Computed values

According to r2SCAN+rVV10//rev-vdW-DF2, an adlayer of CoCp on Si-terminated CoSi2(111) (1.49 nm² cell) (remark: not checked against measurements) has a mean formation energy per adsorbate (4.7 per nm², against Co(s), CH4(g) and H2(g)) of 6.29 eV.

According to optB88-vdW//rev-vdW-DF2, the molybdenum (321) surface with adsorbed CN (in-plane cell area 1.11 nm²) has a mean formation energy per adsorbate (9.9 per nm², against CH4(g), NH3(g) and H2(g)) of 1.05 eV and a mean formation energy per adsorbate (10.8 per nm², against CH4(g), NH3(g) and H2(g)) of 1.19 eV.

According to RPBE//rev-vdW-DF2, adsorbed layer of Cl atoms on Al/Co-terminated CoAl(110) (in-plane cell area 0.91 nm²) (remark: not checked against measurements; the surface itself rearranges) has a mean formation energy per adsorbate (11.0 per nm², against Cl2(g)) of -1.23 eV.

At the RPBE//rev-vdW-DF2 level, an adlayer of Cp on Al-terminated γ-TiAl(110) (in-plane cell area 1.83 nm²) (remark: not checked against measurements; the surface itself rearranges) shows a mean formation energy per adsorbate (4.9 per nm², against CH4(g) and H2(g)) of 7.57 eV.

According to optB88-vdW//rev-vdW-DF2, an adlayer of atomic F on Ru(0001) (1.02 nm² cell) has a mean formation energy per adsorbate (1.0 per nm², against F2(g)) of -3.14 eV, a mean formation energy per adsorbate (3.9 per nm², against F2(g)) of -3.13 eV, a mean formation energy per adsorbate (5.9 per nm², against F2(g)) of -3.13 eV, a mean formation energy per adsorbate (7.9 per nm², against F2(g)) of -3.10 eV, a mean formation energy per adsorbate (9.8 per nm², against F2(g)) of -3.02 eV and a mean formation energy per adsorbate (11.8 per nm², against F2(g)) of -2.95 eV.

According to optB88-vdW//rev-vdW-DF2, OH-covered Ni/Si-terminated NiSi(010) (b < a < c setting) (in-plane cell area 1.16 nm²) (remark: not checked against measurements; the surface itself rearranges; may be far too high, as forms that rebuild the surface were set aside) has a mean formation energy per adsorbate (13.9 per nm², against H2O(g) and H2(g)) of -0.94 eV.

According to RPBE//rev-vdW-DF2, adsorbed layer of C atoms on Al/Ru-terminated RuAl(110) (in-plane cell area 1.01 nm²) (remark: not checked against measurements) has a mean formation energy per adsorbate (1.0 per nm², against CH4(g) and H2(g)) of 1.55 eV, a mean formation energy per adsorbate (3.9 per nm², against CH4(g) and H2(g)) of 1.49 eV, a mean formation energy per adsorbate (4.9 per nm², against CH4(g) and H2(g)) of 1.76 eV, a mean formation energy per adsorbate (5.9 per nm², against CH4(g) and H2(g)) of 1.98 eV, a mean formation energy per adsorbate (7.9 per nm², against CH4(g) and H2(g)) of 2.23 eV and a mean formation energy per adsorbate (8.9 per nm², against CH4(g) and H2(g)) of 2.41 eV.

At the rev-vdW-DF2 level, O-covered Mo3Si(110) surface with Si termination (atomic O adlayer) (in-plane cell area 1.35 nm²) (remark: not checked against measurements; the surface itself rearranges) shows a mean formation energy per adsorbate (11.8 per nm², against O2(g)) of -3.27 eV, a mean formation energy per adsorbate (14.8 per nm², against O2(g)) of -3.19 eV, a mean formation energy per adsorbate (16.3 per nm², against O2(g)) of -3.12 eV and a mean formation energy per adsorbate (20.7 per nm², against O2(g)) of -2.90 eV.

According to optB88-vdW//rev-vdW-DF2, B/Ir(211) adlayer system with atomic B (in-plane cell area 1.09 nm²) (remark: the surface itself rearranges; lies above a mixture of thinner and denser layers in rev-vdW-DF2) has a mean formation energy per adsorbate (14.6 per nm², against BH3(g) and H2(g)) of -1.22 eV, a mean formation energy per adsorbate (16.4 per nm², against BH3(g) and H2(g)) of -1.19 eV and a mean formation energy per adsorbate (21.9 per nm², against BH3(g) and H2(g)) of -1.09 eV.

At the optB88-vdW//rev-vdW-DF2 level, the NH adlayer on the Si-terminated ZrSi2(021) surface (c < a < b) (in-plane cell area 0.92 nm²) (remark: not checked against measurements) shows a mean formation energy per adsorbate (1.1 per nm², against NH3(g) and H2(g)) of -1.09 eV, a mean formation energy per adsorbate (4.4 per nm², against NH3(g) and H2(g)) of -0.89 eV and a mean formation energy per adsorbate (6.6 per nm², against NH3(g) and H2(g)) of -0.79 eV.

According to RPBE//rev-vdW-DF2, the rhodium (211) surface with adsorbed SiCl (in-plane cell area 1.07 nm²) (remark: the surface itself rearranges; at best metastable in rev-vdW-DF2; a forced packing, past saturation) has a mean formation energy per adsorbate (13.1 per nm², against SiH4(g), HCl(g) and H2(g)) of -1.05 eV.

At the RPBE//rev-vdW-DF2 level, the tungsten (110) surface with adsorbed CH3C (in-plane cell area 1.14 nm²) (remark: the surface itself rearranges; a forced packing, past saturation) shows a mean formation energy per adsorbate (14.1 per nm², against CH4(g) and H2(g)) of 3.78 eV.